DFT results

r2SCAN run on SrIrGa4 [Pmma] finished: closest Ir–Ga contact distance = 2.38 Å, closest Sr–Ir contact distance = 3.14 Å